Computed values

* MgCu2SnTe4 (P-42m): DFT-PBEsol density of electronic states g(E) within roughly 0.4 eV on either side of the Fermi level 0.227 states/eV per atom
* ordered VCuAl<sub>0.5</sub>In<sub>0.5</sub> (P4mm), 1/1 superlattice: WC density of electronic states g(E) within roughly 0.4 eV on either side of the Fermi level 0.598 states/eV per atom
* Ni3Bi (Pm-3m): HISS density of electronic states g(E) within roughly 0.4 eV on either side of the Fermi level 0.499 states/eV per atom
* Sc<sub>4</sub>AuCuAgCd (R-3m), 2/2 superlattice: WC density of electronic states g(E) within roughly 0.4 eV on either side of the Fermi level 0.942 states/eV per atom
* Y<sub>2</sub>BiO<sub>2</sub> (I4/mmm): mBEEF density of electronic states g(E) within roughly 0.4 eV on either side of the Fermi level 0.116 states/eV per atom
* CuRuAl<sub>2</sub> (P4/mmm), 4/4 superlattice: DFT (LDA) density of electronic states g(E) within roughly 0.4 eV on either side of the Fermi level 0.449 states/eV per atom
* CoPdGe<sub>2</sub> (Pmc2<sub>1</sub>), 1/1 superlattice: DFT (LDA) density of electronic states g(E) within roughly 0.4 eV on either side of the Fermi level 0.387 states/eV per atom
* BaPd<sub>2</sub>Ga (R-3m): DFT-r2SCAN density of electronic states g(E) within roughly 0.4 eV on either side of the Fermi level 0.446 states/eV per atom